r²SCAN+rVV10 predicts that antipolar Pbca-Hf$_{0.5}$Zr$_{0.5}$O$_{2}$ with 6.25% of the host cations replaced by magnesium and 3.12% of the oxygen sites left vacant to compensate (0% biaxial strain relative to the polar phase's (111) plane, lowest-energy orientation for this phase, one Hf$_{15}$Zr$_{15}$Mg$_{2}$O$_{62}$ SQS cell) has an average Bader charge of Mg of 1.77 e, an average Bader charge of Hf of 2.72 e, an average Bader charge of Zr of 2.68 e and an average Bader charge of O of -1.36 e.
DFT-r2SCAN predicts that GaSb (space group F-43m) (in tension along [100], other stresses relaxed) has an energy relative to the unstrained structure at 15% tensile strain of 128.9 meV atom⁻¹, an energy relative to the unstrained structure at 17.5% tensile strain of 172.6 meV atom⁻¹, an energy relative to the unstrained structure at 20% tensile strain of 220.6 meV atom⁻¹, an energy relative to the unstrained structure at 22.5% tensile strain of 271.7 meV atom⁻¹, an energy relative to the unstrained structure at 25% tensile strain of 324.9 meV atom⁻¹ and an energy relative to the unstrained structure at 27.5% tensile strain of 379.6 meV atom⁻¹.
RPBE//rev-vdW-DF2 gives the reaction Zr(N(CH3)2)3(Cp)* → Zr(N(CH3)2)2(Cp)* + N(CH3)2* on Al-terminated D023-ZrAl3(110) a TS energy vs. gas-phase reactant of 0.95 eV.
rev-vdW-DF2 gives the reaction SiH3CH3* → CH3* + SiH3* on Si-terminated PtSi(011) (axes b < a < c) precovered with 3.8 CH2CHCH2 per nm² (1.58 nm² cell) (remark: the barrier may be too high, as the path starts above the reactants' lowest state) a r(C···Si) of the scissile bond in the transition structure of 2.19 Å, a magnitude of the TS imaginary frequency with the slab atoms held fixed of 447 cm⁻¹, a net atomic Bader charges summed over the adsorbate in the transition state of -0.11 e and a ZPE difference between transition state and initial state of -0.04 eV.
r²SCAN molecular dynamics gives one impact of a neutral 25 eV F atom on reconstructed F-terminated a-SiO$_{2}$ surface (θ = 0° from the surface normal, impact parameter b = 0.56 Å (F, depth 1.4 Å) and 0.92 Å (Si, depth 2.3 Å), T$_{slab}$ = 0 K, depth = 0 at the topmost host atom, negative above) (remark: one trajectory, not a mean; a learned potential made the glass) a slab kinetic energy at 41.7 fs of 16.23 eV, a slab kinetic energy at 100.2 fs of 5.97 eV, a slab kinetic energy at 143.5 fs of 7.32 eV, a slab kinetic energy at 160.8 fs of 7.79 eV and a slab kinetic energy at 220.7 fs of 6.02 eV.
optB88-vdW//rev-vdW-DF2 gives Al(C2H5)2Cp adsorbed on Al-terminated NiAl(100) (remark: the same calculation in rev-vdW-DF2 missed its lab check on binding energies; an adsorbate's ring lies on the surface, and has nearly left its metal) an adsorption Gibbs free energy ΔG$_{ads}$(T, p) at T = 200 °C and p = 10 Pa, harmonic approximation of -1.48 eV, an adsorption Gibbs free energy ΔG$_{ads}$(T, p) at T = 300 °C and p = 10 Pa, harmonic approximation of -1.15 eV and an adsorption Gibbs free energy ΔG$_{ads}$(T, p) at T = 400 °C and p = 10 Pa, harmonic approximation of -0.82 eV.
DFT-r2SCAN predicts that a (V_N + 2H) defect near the interface of Si$_{3}$N$_{4}$ on the polar surfaces of GaN (a-Si$_{3}$N$_{4}$/GaN(0001) Ga-face, interface 1, 1.5 Å into the a-Si$_{3}$N$_{4}$) (remark: one site in one model; shallow levels aren't counted; the passivant doesn't stay bonded at the defect; the defect moves or rebonds away from this site) has a stable charge state at the VBM of GaN of 3 e and a q(E$_{F}$ = E$_{CBM}$), GaN of -1 e.
DFT-r2SCAN gives K migration by the vacancy mechanism in Ru (space group P63/mmc) (on Ru's site, paired with a vacancy of Ru) a net Bader charge of the K atom in the transition state of 0.51 e, a local magnetic moment on K in the transition state of 0 μ_B, a V$_{rel}$ (saddle point) of 6.8 Å³ and a minimum K-Ru distance at the transition state of 2.62 Å.
r²SCAN+rVV10 predicts that the etch step (*Ge)GeHCl2 → *GeH + GeCl2(g) (GeCl2 leaving) on H-terminated Ge(111) (one H per surface Ge atom) (cell area 1.25 nm²) (remark: its k-points omit Γ, so the gap may be too wide) has a lowest unoccupied orbital energy ε$_{LUMO}$ of the slab relative to E$_{vac}$ (post-step, any volatile product removed) of -3.20 eV.
HSE06-D3(BJ)//r²SCAN+rVV10 gives the etch step (*N)2SiF2 + COF2(g) → (*N)SiF3 + *N(COF) (COF2 breaking the Si-N back bond; once the site has reacted with 1 HF; the site also has a dative bond to *NH2) on β-Si3N4(0001) with 6.0 F and 6.0 NH per nm² (1.50 nm² cell) (remark: r2SCAN+rVV10 missed its lab check on barriers) an E(TS) − E(adsorbed reactants) of 1.67 eV, a barrier height relative to the separated reactants of 1.45 eV, an E$_{a}$,rev of 1.04 eV and an overall E$_{a}$ (max. rise from any state to a later state) of 1.67 eV.
TASK predicts that O vacancy decorated with 2 H atoms near the amorphous HfO$_{2}$/amorphous SiO$_{2}$ interface (0.8 Å from interface 1 on the amorphous SiO$_{2}$ side) (remark: one site in one model; a metastable level in HSE06; the same calculation in HSE06 missed its lab check) has a (+2/+1) charge transition level above the VBM of amorphous HfO$_{2}$ of 4.31 eV and a (+1/0) charge transition level above the VBM of amorphous HfO$_{2}$ of 0.32 eV.
HSE06 on r²SCAN+rVV10 geometries predicts that polar orthorhombic (Pca21) Hf0.75Zr0.25O2 with Gd on 6.25% of the cation sites and compensating vacancies on 1.56% of the O sites (stress-free, one quasi-random Hf23Zr7Gd2O63 cell) (remark: not checked against measurements; 4f levels left out) has a theoretical band gap E$_{g}$ (counting any defect levels) of 4.93 eV.
optB88-vdW on rev-vdW-DF2 geometries predicts that an ordered monolayer of the amine C8H19N (R-NH2 → RNH2*, R = octyl) on unmodified silver (111) (packing density 4.63 molecules/nm², 1 per supercell) (remark: not checked against measurements) has a ΔE$_{rxn}$ per molecule (vs uncoated surface + gas, negative if favourable) of -1.34 eV.
DFT-r2SCAN gives an ordered alloy with Cd substituting for 1 of 8 In atoms in indium phosphide (space group #216) (electrically neutral F$\bar{4}$3m cell of In$_{7}$CdP$_{8}$, shear loading along [11$\bar{2}$] on (111), fully relaxed apart from the imposed shear) (remark: not checked against measurements; another distortion may set in much earlier; earlier instabilities weren't tested) a theoretical shear strength at the first true-stress peak of 4.40 GPa, an engineering shear strain γ$_{m}$ corresponding to the stress maximum of 42 % and a change in ideal shear strength relative to the pure host of -7.4 %.
r²SCAN+rVV10//rev-vdW-DF2 gives the reaction SiHN(CH3)2* → N(CH3)2* + SiH* on Sc/Si-terminated ScSi(010) (axes c < a < b) (remark: not checked against measurements) a reaction energy E$_{rxn}$, non-interacting separate adsorbates of -0.47 eV.
LAK on r²SCAN geometries predicts that an O atom (bonded to 1 In and 2 Ga; 2.63 Å from the defect) at interstitial H (charge -1; as H on metal; nearest metals In at 1.7 Å, Ga at 2.7 Å, In at 2.8 Å, Ga at 2.8 Å and Ga at 3.4 Å) in amorphous In-Ga oxide (In:Ga = 1:1) (remark: such values missed their lab check; a learned potential made the glass; usually not the lowest form at this charge) has a C_Q(¹⁷O) of 4.22 MHz.